{"formula": "Sn3Si", "sg": "P63mc", "xc": "PBE", "density [g/cc]": 4.961, "⟨d_NN⟩ [Å]": 2.688, "cell parameter a [Å]": 4.485, "c lattice constant [Å]": 14.76, "avg. NN distance at the Sn site (4 neighbors) [Å]": 2.780}
{"formula": "trigonal Ga3P2Sb", "sg": "P3m1, No. 156", "case": "on the lattice of In3P2Sb", "xc": "MACE-MPA-0 (machine-learned potential)", "incompressibility [GPa]": 14}